Calculations on a neutral Ta-on-Sc antisite defect (TaSc) in TaScO4 (Cmmm) (supercell of 24 atoms) with PBE yield an average displacement of first-nearest-neighbor atoms away from the defect site of -0.109 Å and a largest host-atom relaxation distance of 0.136 Å. With PBEsol, we obtain for a neutral Ge-on-Si antisite in Ge7Si (Amm2) (32-atom cell) an average displacement of first-nearest-neighbor atoms away from the defect site of 0.039 Å and a largest host-atom relaxation distance of 0.042 Å. Calculations on a neutral Pt vacancy (site 3 of 4) in Pt4SiGe3 (Pm) (32-atom cell) with PBEsol yield an average displacement of first-nearest-neighbor atoms away from the defect site of -0.088 Å and a largest host-atom relaxation distance of 0.231 Å. Calculations on a neutral Bi vacancy (4-fold site) in Y2PdNiBi2 (R3m) (24-atom cell) with PBEsol yield an average displacement of first-nearest-neighbor atoms away from the defect site of 0.074 Å and a largest host-atom relaxation distance of 0.158 Å.